Simulation summary

MS-B86bl run on MgTaCo2 [P4/mmm], (001) in-plane biaxial strain of +1.6%, no out-of-plane cell relaxation finished: magnetic moment per atom = 0.4 μB/atom
DFT-r2SCAN run on TiTa2Nb5 [I4/mmm] finished: heat of formation = 0.0 eV/atom
MACE-MPA-0 (machine-learned potential) run on CuZn2WAs4 [I-42m] finished: heat of formation = 0.1 eV/atom
DFT-r2SCAN run on Au2Ag2In [C2/m] finished: average DOS within approximately ±0.2 eV of the Fermi level = 0.267 states/eV per atom, unscreened plasma energy averaged over polarisation directions = 8.180 eV, product of resistivity and electron mean free path, averaged over directions = 9.773 10⁻¹⁶ Ω m²
HSE06+D3(BJ) run on CaPS2Br [C2/m] finished: calculated band gap = 1.2 eV
r²SCAN+SOC run on Ga2Al2P3As [Pmm2] finished: calculated band gap = 1.7 eV
DFT-HSE06 run on Hf4SnPN2 [P-6m2] finished: bulk modulus K = 178 GPa
DFT-HSE06 run on B19 WIr, -1.5% (010) biaxial strain (remark: without LO-TO splitting) finished: top zone-centre optical mode = 206 cm-1
GW (G₀W₀@HSE06) run on Cd4SSeTe2 [P-42m] finished: calculated minimum direct energy gap = 1.540 eV
DFT-HSE06 run on HfNb3Zn4 [I4/mmm] finished: bulk modulus K = 139 GPa
DFT-HSE06 run on WGaS4 [C2/m] finished: directional harmonic mean hole mass ⟨1/m_h*⟩⁻¹ = 0.345 mₑ
DFT-PBEsol run on Sc2BiAsO6 [R3m] finished: conduction-band effective mass = 0.69 mₑ
DFT-PBEsol run on AgAl2S3I [Cm] finished: calculated band gap = 1.7 eV
DFT-r2SCAN run on WVGe2Si2 [Cm] finished: intrinsic resistivity at 300 K = 19 μΩ cm
PBEsol+SOC run on Cr3Cu2 [I4/mmm], at 4 GPa (remark: doubtful) finished: average DOS within approximately ±0.2 eV of the Fermi level = 0.688 states/eV per atom, largest local spin magnetic moment μ_spin = 2.275 μB, maximum absolute site-resolved orbital moment m_orb = 0.012 μB
M06-2X run on ScAg3As2O8 [C2/m] finished: calculated minimum direct energy gap = 6.272 eV
DFT-r2SCAN run on Sc2NiGa [P4/mmm] finished: heat of formation = -0.6 eV/atom
PET-OMAD-S (machine-learned potential) run on K2ZnS2 [Ibam] finished: atomic volume = 26 Å³ per atom
SCAN run on B2 CoFe [Pm-3m] finished: average DOS within approximately ±0.2 eV of the Fermi level = 0.398 states/eV per atom, average Fermi velocity = 5.994 10⁵ m/s, near-E_F spin polarization = -34.36 %, largest local spin magnetic moment μ_spin = 2.999 μB [observed: ordered moment 3 μB (B2, for Fe, ordered alloy, approximate value, polarised neutron diffraction)]
SevenNet-l3i5 (machine-learned potential) run on AgBC4N4 [P-43m], under uniaxial strain of -3% in the [001] direction, other dimensions fixed finished: ΔE vs. the undeformed cell = 2.041 meV/atom, longitudinal stress in uniaxial tension (+) or compression (−) = -1.175 GPa
vdW-DF-cx run on VZrCN [R-3m] finished: calculated band gap = 0.0 eV
r²SCAN+rVV10 run on PdAl [R-3m] finished: atomic volume = 14 Å³ per atom
DFT-PBEsol run on Na4Sn2Se3STe2 [P1] finished: atomic volume = 34 Å³ per atom
BEEF-vdW run on Zr3IrNi2Zn3 [P-62m] finished: atomic volume = 16 Å³ per atom
DFT-r2SCAN run on YRhAuCu [Pmmm] finished: average DOS within approximately ±0.2 eV of the Fermi level = 0.119 states/eV per atom, unscreened plasma energy averaged over polarisation directions = 3.484 eV, product of resistivity and electron mean free path, averaged over directions = 34.76 10⁻¹⁶ Ω m²
SCAN+rVV10 run on TiNiSi4 [R-3m] finished: average DOS within approximately ±0.2 eV of the Fermi level = 0.321 states/eV per atom
DFT-PBEsol run on TiWCoCu [Pmmm], +2% uniaxial strain along [001] finished: atomic volume = 13 Å³ per atom
DFT-PBEsol run on Mg4CdZnO6 [C2/m] finished: lowest Γ-point phonon frequency excluding acoustic modes (imaginary reported as negative) = 112.2 cm-1, direction-averaged optical dielectric constant = 3.998, static refractive index n(0) averaged over directions = 2.000
DFT-PBEsol run on ZnGa2GeN4 [I-42m], +3% (001) biaxial strain (remark: without LO-TO splitting) finished: top zone-centre optical mode = 686 cm-1
DFT-r2SCAN run on CaAl2C2 [P-3m1] finished: atomic volume = 13 Å³ per atom
DFT-r2SCAN run on HgWN2 [P63/mmc] finished: atomic volume = 13 Å³ per atom
optPBE-vdW run on SrBr2 [P42/mnm] finished: calculated minimum direct energy gap = 4.354 eV